We ran HSE06 on r2SCAN geometries on an In atom (bonded to 5 O; 3.50 Å from the defect) at interstitial H (charge -1; as H on metal; nearest metals Ga at 1.8 Å, Zn at 1.8 Å, Zn at 2.0 Å, Ga at 2.7 Å and In at 3.5 Å) in amorphous InGaZnO4 (cooled at 270 K/ps) (remark: such values missed their lab check, which had only other elements; a learned potential made the glass; usually not the lowest form at this charge) and found that its quadrupole coupling constant C_Q of ¹¹⁵In is 162 MHz.
When bis(ethylcyclopentadienyl)ruthenium adsorbed on a full inhibitor layer of pivalic acid (bound by tBuCOOH + NH2* → C5H9O2* + NH3; 3.4 per nm²), less one molecule per cell, on amorphous Si3N4 with surface densities of 4.3 NH2 and 4.3 NH per nm² (1.16 nm² surface unit cell) is calculated with transition-state theory on rev-vdW-DF2//r2SCAN+rVV10 (remark: not checked against measurements; one patch of a glass that a learned potential made; the slab has a lower form; with estimated vibrations), the Arrhenius activation energy for molecular desorption (250 °C) is 0.63 eV, the log10(k_des/s⁻¹) for molecular desorption at 150 °C is 10.8 and the log10(k_des/s⁻¹) for molecular desorption at 250 °C is 12.2.
We ran RPBE on HfO2 [P21/c] (baddeleyite structure, axes a < b < c, β = 100°, in shear on (101) along [010], other stresses relaxed) (remark: not checked against measurements) and found that its engineering shear strain γm corresponding to the stress maximum is 13.3 %.
When an ordered monolayer of the carboxylic acid C12H24O2 (R-COOH → RCOO* + ½ H2, R = undecyl) on clean Mo(110) single-crystal surface (3.58 molecules/nm², 1 per cell) is calculated with rev-vdW-DF2 (remark: a carboxylate has bent over, and binds through its carbon too), the number of gauche defects in the tails is 0 per cell, the mean number of surface anchoring bonds is 6 per molecule, the average O(molecule)–Mo(surface) bond distance is 2.17 Å and the average C(molecule)–Mo(surface) bond distance is 2.40 Å.
When the gas-phase reaction Al(CH3CH(CH3)O)(CH3)2 + cyclo[OSiH2OSiH2OSiH2OSiH2] → Al(OSiH2OSiH2OSiH2OSiH2OCH(CH3)2)(CH3)2 (second reactant: a molecular model of a siloxane ring of four Si; surface modeled: silica) is calculated with ωB97X-D3(BJ) (remark: the new group bends back onto the metal, which a surface may not allow; the bond is only partly broken in the product), the Hirshfeld (stockholder) charge of aluminum in the product is 0.48 e and the Hirshfeld (stockholder) charge on the silicon atom at the site of reaction in the product is 0.48 e.
When scission of surface-bound RuO(OH) into surface-bound RuO and OH on Ru(0001) is calculated with r2SCAN+rVV10//rev-vdW-DF2 (remark: the same calculation in rev-vdW-DF2 missed its lab check), the forward activation barrier from the adsorbed reactant is 0.72 eV.
We ran r2SCAN meta-GGA on Al at the Ir(111)/TaN(0001) coincidence interface with Ta-terminated WC-type TaN (areal solute density 1/1.02 nm⁻², commensurate 16:13 surface cells, θ = 13.9°, ε(TaN) = 2.7%, 2.7%) (remark: this method missed its lab check; an idealized interface, with no sites tried inside the TaN; the host has moments that may be an artifact; the conductor would break within itself first) and found that its Rice-Wang change in work of separation per solute atom, solute on the Ir fracture surface (negative if embrittling) is -0.44 eV and its solute-induced change in work of separation, with the solute on the Ir side after fracture is -0.07 J/m^2.
When Al0.67Sc0.33N (wurtzite, compensated vacancies, cation sites 2.08% vacant, N sites 2.08% vacant) (zero external stress, random alloy modelled by one Al31Sc16N47 SQS) is calculated with r2SCAN+rVV10, the effective coordination number of Al is 3.9, the mean bond distance of Al to its bonded neighbours is 1.900 Å, the effective coordination number of Sc is 4.0, the mean bond distance of Sc to its bonded neighbours is 2.082 Å, the effective coordination number of N is 3.7 and the mean bond distance of N to its bonded neighbours is 1.941 Å.
We ran ωB97M-V//r2SCAN+rVV10 on PH3 on the bare Y2O3(111) surface, bixbyite structure (intact molecule, surface coverage 0.52 nm^-2) (remark: not checked against measurements) and found that its adsorption energy (negative if bound) is -0.64 eV.
We ran transition-state theory on r2SCAN+rVV10 on the reaction [C2H3O2]* + HfCl4 → Cl* + [C2H3O2]HfCl3* at a full inhibitor layer of acetic acid (bound by AcOH + OH* → C2H3O2* + H2O; 5.7 per nm²) on native cobalt oxide, modelled as wurtzite CoO(0001) with 5.7 bridging OH/nm² (surface cell area 1.40 nm², p = 10 Pa) (remark: not checked against measurements; a higher saddle may lie on the way; an unconfirmed saddle; in the adsorbed product the ligand only bridges to the surface; the product can fall back, so it assumes a further step that takes 1 s; with estimated vibrations) and found that its lg(r_net / s⁻¹) per site, competing pathways excluded, T = 150 °C is 3.0, its lg(r_net / s⁻¹) per site, competing pathways excluded, T = 250 °C is 1.5 and its lg(r_net / s⁻¹) per site, competing pathways excluded, T = 350 °C is -0.7.
We ran HSE06 on r2SCAN geometries on a Zn atom (bonded to 4 O; 2.84 Å from the defect) at interstitial H (charge +1; as a hydroxyl; nearest metals Ga at 2.5 Å, In at 2.7 Å, Ga at 2.8 Å, Zn at 2.8 Å and In at 2.9 Å) in amorphous In-Ga-Zn oxide (In:Ga:Zn = 2:2:1) (remark: such values missed their lab check; a learned potential made the glass) and found that its ⁶⁷Zn quadrupole coupling C_Q (eQV_zz/h) is 13.9 MHz.
When a Hf atom (in C6H18HfN3; bonded to 3 N, and to Si of the surface) of the adsorbed product of the step Si-H* + Hf(NMe2)4 → Si-Hf(NMe2)3* + HNMe2 on H-terminated Si0.5Ge0.5(100)-(2×1) (one H per dimer atom) (adsorbed at an areal density of 0.82/nm²) is calculated with PBEsol ΔSCF on r2SCAN+rVV10 geometries (remark: not checked against measurements; one random arrangement of the alloy; the product may have lower forms; less sure for a transition metal in a compound), the ΔBE(Hf 4f7/2) vs. Hf bound to 4 N in Hf(NMe2)4(g) is -0.17 eV.
When the reaction CCCCC* → CCC* + C2* on Al-terminated RuAl(100) is calculated with RPBE//rev-vdW-DF2 (remark: not checked against measurements), the ΔE_rxn (species adsorbed separately) is 1.07 eV.
When the gas-phase ion-pair formation e⁻ + GaMe3(NH3) → GaMe2(NH3)⁺ + CH3⁻ + e⁻ is calculated with B2GP-PLYP-D3(BJ)//ωB97X-D3(BJ) (remark: not checked against measurements), the thermochemical reaction threshold ΔE(0 K) is 8.21 eV.
We ran r2SCAN+rVV10//rev-vdW-DF2 on CH3C(CH2)NH2 on the mixed aluminum/nickel-terminated NiAl (110) surface (remark: the same calculation in rev-vdW-DF2 missed its lab check) and found that its adsorption energy E_ads (negative = bound) is -1.00 eV and its ΔE_form with CH4, NH3 and H2 gases as the energy reference is 2.64 eV.
When MoO2Cl2 adsorbed on Si(100)-2×1:Cl, with a single Cl on every dimer atom (1.18 nm² surface unit cell) is calculated with r2SCAN+rVV10, the minimum interatomic distance between Mo of the adsorbed molecule and Cl of the substrate surface is 3.65 Å.
We ran transition-state theory on r2SCAN+rVV10 on the reaction [C5H4N]* + Ru(PhEt)(Et-chd) → [C5H4N]Ru(PhEt)* + Et-chd (Ru(PhEt)(Et-chd) = (1-ethyl-1,4-cyclohexadiene)(ethylbenzene)ruthenium) at a full inhibitor layer of pyridine (bound by pyridine → C5H4N* + ½ H2; 4.5 per nm²), less one molecule per cell, on bare TiN(100) (1.78 nm² cell, gas at 10 Pa) (remark: not checked against measurements; from a constrained structure, not a true saddle; its electronic state is in doubt; the final products' energy is unknown; with estimated vibrations) and found that its lg(r_net / s⁻¹) per site, competing pathways excluded, T = 150 °C is -57.0, its lg(r_net / s⁻¹) per site, competing pathways excluded, T = 250 °C is -46.4 and its lg(r_net / s⁻¹) per site, competing pathways excluded, T = 350 °C is -39.2.
We ran r2SCAN meta-GGA on an interstitial O2 molecule in amorphous In-Zn oxide (In:Zn = 1:2) (at a site beside a void where it rests at charge 0 as a triplet O2 molecule, with O bonded to Zn at 2.17 Å, Zn at 2.43 Å, and O bonded to no metal, Fermi level at the conduction band minimum, against O2 gas) (remark: a learned potential made the glass; not checked against measurements, and a related check on crystals missed; without dispersion; one site in one model) and found that its formation energy in charge state 0 is 0.69 eV and its formation energy in charge state -1 is 0.06 eV.
When an O atom (neighbours Ga at 1.92 Å (which has 4 O), Ga at 1.92 Å (3 O), In at 2.39 Å (7 O), In at 2.44 Å (6 O); 3.07 Å from the defect) at an O vacancy (charge +1; the missing O was bonded to 2 In and 1 Ga; nearest metals Ga at 1.8 Å, In at 2.5 Å, In at 2.6 Å, Ga at 2.9 Å and In at 3.6 Å) in amorphous ternary oxide containing indium and gallium in a mole ratio of 3 to 1 is calculated with r2SCAN meta-GGA (remark: not checked against measurements; a learned potential made the glass; it may ionize in a larger cell; this form is never the stable one in HSE06), the Fermi contact coupling A_iso of ¹⁷O is -44.6 MHz, the smallest-magnitude principal value of the ¹⁷O hyperfine tensor is -34.4 MHz, the intermediate-magnitude principal component of the oxygen-17 hyperfine interaction is -34.5 MHz and the largest-magnitude principal component of the oxygen-17 hyperfine interaction is -65.0 MHz.
When an O atom (bonded to 1 In and 3 Zn; 2.46 Å from the defect) at an O vacancy holding two H (charge +2; as one H on metal and a hydroxyl; the missing O was bonded to 3 In; nearest metals In at 2.1 Å, In at 2.5 Å, Zn at 2.8 Å, In at 2.9 Å and Zn at 3.4 Å) in amorphous In-Ga-Zn oxide (In:Ga:Zn = 4:2:3) is calculated with r2SCAN meta-GGA (remark: such values missed their lab check; a learned potential made the glass), the C_Q (e²qQ/h) of ¹⁷O is 3.49 MHz and the η (EFG) is 0.89.
When one impact of a neutral 15 eV He atom on W(100) without adsorbates (incident along the normal, on a line that passes 1.81 Å from W at the top and 1.89 Å from W at the top, slab at 0 K) is calculated with PBEsol on r2SCAN geometries (remark: not checked against measurements; one trajectory, not a mean), the lasting energy change (of the relaxed slab holding the He and whatever left it, at rest, over the untouched slab and the free projectile) is 5.50 eV.
When subsurface H interstitial in Cu(110) (energetically most favourable site up to 2.15 Å into the slab, at 1.8 H atoms per square nanometre) is calculated with r2SCAN+rVV10 on rescaled rev-vdW-DF2 geometries (remark: the same calculation in rev-vdW-DF2 missed its lab check on pure metals), the dissolution energy of hydrogen (reference: 0.5 H2 gas, negative means exothermic) is 0.37 eV and the energy relative to the adsorbed state H* is 0.58 eV.
When a SrRuO3/t-BaTiO3 (P4mm)/SrRuO3 (001) junction with RuO2-terminated electrodes at zero bias (short circuit) (monodomain ferroelectric of 17 cation planes with BaO terminations, biaxially strained by -3%, cubic-perovskite-type SrRuO3 epitaxially strained to it, atomically sharp interfaces) is calculated with TASK on r2SCAN+rVV10 geometries (remark: not checked against measurements; sensitive to the k-mesh; sensitive to spin; carriers spilled into the film in r2SCAN+rVV10, so barriers and fields reflect a pinned band edge, not the interface), the electric field across the film thickness (negative when opposing the polarisation) is -4.7 MV/cm.
When an inhibitor layer of dichlorodimethylsilane (bound by SiMe2Cl2 + H* → SiC2H6Cl* + HCl) on amorphous SiO2 with 4.1 OH/nm² (1.45 nm² surface unit cell) is calculated with optB88-vdW//r2SCAN+rVV10 (remark: r2SCAN+rVV10 missed its lab check on layers' densities and losses; one patch of a glass that a learned potential made; the slab has a lower form; this layer may not form), the reaction energy per added molecule from 0 to 0.7 per nm² is -0.71 eV, the reaction energy per added molecule from 0.7 to 1.4 per nm² is -0.52 eV, the reaction energy per added molecule from 1.4 to 2.1 per nm² is -0.42 eV, the reaction energy per added molecule from 2.1 to 2.8 per nm² is -0.29 eV and the reaction energy per added molecule from 2.8 to 3.4 per nm² is 0.06 eV.